Pd8AuBi2 in C2/m / r2SCAN+rVV10 / shear modulus 30 GPa / Young's modulus 85 GPa
LaMnN2 in Pmmn / r²SCAN / density 6.86 g/cm³ / energy above competing phases -42 meV/atom / cohesive energy 5.33 eV/atom